hybrid DFT (HSE06) gives Ca2 Hf3 O14 Ti3 in C2/c, monoclinic a calculated direct gap E$_{g}$^dir of 4.79 eV.

HSEsol predicts that AlGe2Si2As in P3m1 has a calculated direct gap E$_{g}$^dir of 1.14 eV, a crystallographic density D$_{x}$ of 3.90 g cm⁻³ and an energy relative to competing phases of 42 meV per atom.